Q: What does r2SCAN+rVV10 give for Ge(111) bearing one Cl per top Ge atom, following adsorption of 4.8 Cl per nm² (1.25 nm² cell) (remark: a rebuilt layer, which a real surface needn't reach)?
A: The total number of ruptured back bonds in the cell is 18.

Task: estimate the r2SCAN+rVV10 result for the (0001) surface of α-quartz SiO₂ at 9.7 F nm⁻², after substitution of 0.7 O nm⁻² by 2 F apiece (1.44 nm² cell).
Answer: total number of ruptured back bonds in the cell 0